Computed values

Formula  Symmetry  Case  Method  Remark  Result
a shorted capacitor of wurtzite Al0.86Sc0.14N (0001) between MoSi2(110) electrodes  -  8 cation planes thick, ordered alloy with zigzag chains of the rarer cation, tetragonal MoSi2 strained to fit the film, abrupt single-domain model  PBEsol on r2SCAN+rVV10 geometries  not checked against measurements; the electrode is strained by up to 7.5%; an electrode reconstructed  electric field across the film thickness (negative when opposing the polarisation) 1.4 MV/cm
vacant As site near the boundary between Al2O3 and In0.5Ga0.5As(110)  -  7.1 Å from interface 1 toward the In0.5Ga0.5As bulk, top (110) In0.5Ga0.5As/Al2O3 boundary, bonds to 2 Ga + 2 In  r2SCAN  one site in one model; shallow levels aren't counted  q (E_VBM ≤ E_F ≤ E_CBM, In0.5Ga0.5As) 1 e
wurtzite AlN  P63mc  Sc on Al's site next to Ti on Al's site, charge -1, spin 1, about Cs symmetry, nucleus: Al with 4 N at 1.85 to 1.92 Å, 3.27 Å from the atom with the most spin, mean of 2 alike  r2SCAN on HSE06 geometries  the isotropic part lacks core polarization  isotropic ²⁷Al HFCC 2.84 MHz; b(²⁷Al) = (A_∥ − A_iso)/2 0.31 MHz
O(2×2)/Ru(0001) surface with hcp-site O at 1/4 ML coverage  -  C atom (bonded to 3 H and C; one of 3 alike) of intact adsorbed (3-aminopropyl)triethoxysilane, adsorbate coverage of 0.57 per nm²  r2SCAN ΔSCF on r2SCAN+rVV10 geometries  not checked against measurements  initial-state part of the C 1s shift (relative to C bonded to 3 H and C in gaseous APTES, after adding the adsorbate-free surface's work function) 1.75 eV
OH/H-terminated Si(100)-(2×1) (one of each per dimer, all OH on the same side of the dimer row)  -  C atom (in a molecule with no bond to the surface; bonded to H and 2 C; one of 4 alike) of intact adsorbed benzotriazole, adsorbate coverage of 0.85 per nm²  HSE06 ΔSCF on r2SCAN+rVV10 geometries  not checked against measurements; the surface is metastable, as it has a lower form  core-level C 1s binding-energy shift (relative to C bonded to H and 2 C in gaseous benzotriazole, a mean over 4 such atoms) -0.61 eV
the reaction Ir(MeCp)(cod)* + O* → Ir(cyclo[CCH2CH2CHCHCH2CH2CH])(MeCp)* + OH* on Ir(211) precovered with 7.7 O per nm²  -  1.82 nm² cell, cod: 1,5-cyclooctadiene  optB88-vdW//rev-vdW-DF2  the same calculation in rev-vdW-DF2 missed its lab check on clean surfaces' barriers; an adsorbed state may be short-lived  activation energy E_a (reference: reactants adsorbed separately) 1.52 eV
InAlP2 in the P-4m2 structure with 6.25% substitution of In by C (6.8×10²⁰ cm⁻³)  -  ordered alloy, charge-neutral dopants repeated periodically, cell at the pristine-host r2SCAN lattice, dopant site symmetry m (Cs), spin-orbit omitted  r2SCAN  not checked against measurements; another form is close in energy, and other methods may prefer it; one dopant per cell can't show mixed charge states  number of mobile carriers per dopant in the bands of the host 0.00
reaction of the SiO2 model cluster Si(OH)F2-OSi(OH)3 with OH⁻ and N(CH3)4⁺ in water that breaks the Si–O bond  -  explicit solvation by 3 extra waters, 1 molar etchant in preassociated form, associative channel  ωB97M-V/SMD//B3LYP-D4  this method missed its lab check; the change with temperature is unreliable  Gibbs free energy barrier at 80 °C (largest rise from the reactants or any preceding minimum) 74.0 kJ mol⁻¹; log10 of the reaction rate per bond in 1/s from the Eyring equation at 80 °C with the preassociated etchant complex at 1 M 1.9
HfO4Zr  Pc  Y dopant on a Hf site paired with an Al dopant on a Zr site, polar orthorhombic phase, Hf and Zr in alternate (001) planes, charge -2, atom: Y with 7 O at 2.14 to 2.41 Å, part of the defect  HSE06 ΔSCF on r2SCAN geometries  such values missed their lab check, which had only other elements  ΔE_B(Y 3d) relative to Y_Hf (q = -1) -0.03 eV
In-Zn-O in the amorphous phase (In:Zn at. ratio 5:1)  -  O atom (bonded to 4 In; 3.23 Å from the defect) at two interstitial H from a split H2 (charge 0; as one H on metal and a hydroxyl; the metals nearest to either H are In at 1.8 Å, Zn at 2.3 Å, In at 2.6 Å, In at 2.8 Å and In at 3.2 Å)  HSE06 on r2SCAN geometries  such values missed their lab check; a learned potential made the glass  oxygen-17 quadrupolar coupling C_Q 3.62 MHz
NTi  Fm-3m  free-standing (100) slab, 1.06 nm thick,, 5 atomic layers thick, top surface covered by an ordered fluorine overlayer at 5.6 atoms nm⁻²  r2SCAN  this method missed its lab check on elements' work functions  mean work function φ (upper and lower surfaces) 4.17 eV
one F atom on free-standing graphene with a four-atom hole (one C and its three neighbours) whose 6 rim atoms each carry one H  -  at the penetration transition state  r2SCAN+rVV10  -  separation from the middle plane of the host sheet 0.01 Å; Bader charge q on the F atom -0.81 e; PAW-sphere magnetic moment of F 0.00 μ_B; minimum guest-to-sheet fluorine–hydrogen distance r_min 1.69 Å; maximum displacement of the membrane atoms 0.07 Å; deformation energy E_def of the sheet 0.06 eV
reaction Ni(acac)* → Ni* + acac* on Si-terminated NiSi2(111)  -  acac: acetylacetonate  harmonic transition-state theory on RPBE//rev-vdW-DF2  -  log10 k_fwd (s⁻¹) at 200 °C 11.8; log10 k_fwd (s⁻¹) at 300 °C 12.0; log10 k_fwd (s⁻¹) at 400 °C 12.2; log10 of the site-normalized backward rate constant in s⁻¹ at unit coverages, 300 °C 10.8
NiSi  Pnma  randomly distributed substitutional Al on Si sites, concentration 24% on the silicon sublattice, 12.0 per 100 sites overall, frozen ions, orientationally averaged  r2SCAN + Kubo-Greenwood on PBEsol geometries  over 15% unsure, as the sampled cells differ; the extrapolation to zero broadening is over 20% unsure; a cell changed shape, which a film might not allow  residual (zero-temperature) resistivity 21.5 μΩ cm; ratio of residual resistivity ρ_0 to defect content 1.8 μΩ cm per % of sites
adsorbate-free GaAs(110)  -  etch step (*AsH)(*Br)2GaBr → the surface without it + GaBr3(g) (GaBr3 leaving; once the site has reacted with 3 HBr), 1.35 nm² surface cell  RPBE//r2SCAN+rVV10  not checked against measurements; no saddle was found  energy barrier 0.18 eV
a rearranged form of bare C54-TiSi2(001), after adsorbing 7.7 I per nm²  -  1.57 nm² cell  r2SCAN+rVV10  a rebuilt layer, which a real surface needn't reach; from a provisional projection  bond-averaged I-Ti ICOHP for added I atoms with Ti coordination number 1 -2.95 eV; average covalent bond order ICOBI between I and Ti for newly added I bonded to 1 Ti 0.73